Computed values

Calculations on the tetragonal WSi2(001) surface (3.9 Å film) with DFT (PBEsol) (remark: doubtful: it includes the strain energy of another functional's geometry) yield an E_surf of 2.67 J m-2.

With rigid-ion Morse (force field), we obtain for the GeSiO4(010) surface (space group P21/c) (6.5 Å film) an E_surf of 1.86 J m-2.

With MEAM (force field), we obtain for the fluorite-type Al2Pt(111) surface (space group Fm-3m) (10.2 Å film) an E_surf of 0.56 J m-2.

With PET-OMAD-S (machine-learned potential), we obtain for the zinc-blende InN(110) surface (10.6 Å film) an E_surf of 1.45 J m-2.

Calculations on the GaIn2YN4(010) surface (space group Cm) (3.6 Å film) with DFT (PBE) yield an E_surf of 0.94 J m-2.

Calculations on the CrNbC(100) surface (space group P4/nmm) (7.7 Å film) with DFT (r2SCAN) (remark: doubtful: it includes the strain energy of another functional's geometry) yield an E_surf of 3.37 J m-2.

With MEAM (force field), we obtain for the (10-10) surface of CoCu (space group P63/mmc) (4.3 Å film) an E_surf of 1.55 J m-2.

With r²SCAN+rVV10, we obtain for the InScO3(0001) surface (space group R-3) (14.2 Å film) an E_surf of 1.57 J m-2.